Calculated properties

We ran PBE+D3(BJ) on the (0001) surface of Au3Mg2 (space group P-3m1) (5.6 Å film) (remark: doubtful) and found that its density of states within about 0.2 eV of the Fermi level is 0.353 states/eV per atom.
When a (0001)-oriented surface of C40 TaSi₂ (space group P6₄22) (thickness t = 11.0 Å) is calculated with PBE, the density of states within about 0.2 eV of the Fermi level is 0.743 states/eV per atom.
When a (010)-oriented surface of HfTiSi₄ (space group Amm2) (thickness t = 5.4 Å) is calculated with PBE, the density of states within about 0.2 eV of the Fermi level is 0.834 states/eV per atom.
When the (010) surface of WNbO4 (space group Cmmm) (3.5 Å film) is calculated with PBE, the density of states within about 0.2 eV of the Fermi level is 0.565 states/eV per atom.
When CuAu (space group C2/m) is calculated with PBE+D3(BJ), the density of states within about 0.2 eV of the Fermi level is 0.306 states/eV per atom.
When the (110) surface of AlFe (space group Pm-3m) (4.0 Å film) is calculated with PBEsol, the density of states within about 0.2 eV of the Fermi level is 1.010 states/eV per atom, the spin polarisation near the Fermi level is -47.41 % and the largest spin moment on one atom is 2.069 μB.
When a (112̄0)-oriented surface of Hf₄Al₂CN (space group P3̄m1) (thickness t = 6.4 Å) is calculated with PBE, the density of states within about 0.2 eV of the Fermi level is 0.564 states/eV per atom.
We ran revPBE on a slab model of the (0001) surface of Ti (thickness t ≈ 14 Å) and found that its density of states within about 0.2 eV of the Fermi level is 1.511 states/eV per atom.
We ran optB88-vdW on the (010) surface of WTiO4 (space group Cmmm) (13.7 Å film) and found that its density of states within about 0.2 eV of the Fermi level is 0.717 states/eV per atom.
We ran revPBE on Fe2PtPd (space group Pmmm) and found that its density of states within about 0.2 eV of the Fermi level is 0.626 states/eV per atom, its spin polarisation near the Fermi level is -47.13 % and its largest spin moment on one atom is 2.906 μB.
When a (010)-oriented surface of TiNbGe₂ (space group Cmmm) (thickness t = 9.4 Å) is calculated with PBEsol, the density of states within about 0.2 eV of the Fermi level is 0.691 states/eV per atom.
We ran PBEsol on a (112̄0)-oriented surface of AlWRu (space group P3m1) (thickness t = 4.2 Å) and found that its density of states within about 0.2 eV of the Fermi level is 0.967 states/eV per atom.
When a (112̄0)-oriented surface of Zr₂AlC MAX phase (space group P6₃/mmc) (thickness t = 6.5 Å) is calculated with PBEsol, the density of states within about 0.2 eV of the Fermi level is 0.646 states/eV per atom.
We ran PBEsol on PdNiTe4 (space group C2/m) and found that its density of states within about 0.2 eV of the Fermi level is 0.516 states/eV per atom.
When a (100)-oriented surface of TiMoSi₂ (space group Pmn2₁) (thickness t = 3.9 Å) is calculated with PBEsol, the density of states within about 0.2 eV of the Fermi level is 0.892 states/eV per atom.
We ran PBE on a (100)-oriented surface of Sc₂Ni₂Sn (space group P4/mbm) (thickness t = 3.6 Å) and found that its density of states within about 0.2 eV of the Fermi level is 0.819 states/eV per atom.